DFT results

Task: estimate the r2SCAN result for a neutral B vacancy in W3B2 (space group P4/mbm) (30-atom cell, W-rich).
Answer: formation energy E_f 0.32 eV

Task: estimate the PBEsol result for a neutral vacant Ca site (VCa) in Al2CaSi2 (space group P6_3/mmc, hexagonal) (30-atom supercell, elemental reference states).
Answer: formation energy E_f 3.08 eV

Task: estimate the r2SCAN result for a neutral B interstitial (B(i)) in InZr2C (space group R-3m, rhombohedral) (52-atom supercell, elemental reference states).
Answer: formation energy E_f 1.31 eV

Q: What does BEEF-vdW give for a neutral vacant N site (VN) (next to 6 Nb) in WNb5C2N4 (space group Imm2, orthorhombic) (24-atom supercell, elemental reference states) (remark: doubtful: it includes the strain energy of another functional's geometry)?
A: The formation energy E_f is 3.64 eV.